Computed values

beta-Si3N4 in P63/m, Mn on Si's site, charge +1, spin 1, about Cs symmetry, nucleus: N with 1 Mn at 1.77 Å and 2 Si at 1.77 Å, 1.77 Å from the atom with the most spin | HSE06 | nitrogen-14 hyperfine interaction tensor eigenvalue closest to zero -2.82 MHz | ¹⁴N principal hyperfine coupling constant (middle by magnitude) -4.85 MHz | ¹⁴N HFC tensor principal value of greatest magnitude -8.83 MHz | core-polarization contribution to the ¹⁴N isotropic hyperfine coupling constant 0.34 MHz